DFT results

- rhombohedral HgMnO<sub>3</sub> (mercury manganese oxide) (space group R-3), neutral Mn<sub>i</sub>, 30-atom cell: r2SCAN (remark: doubtful: the moment doesn't fit the electron count, so bands are partly filled on this k-mesh) computed widest band gap in the vicinity of the Fermi level 0.403 eV, computed energy separation between the highest filled and lowest empty states 0.000 eV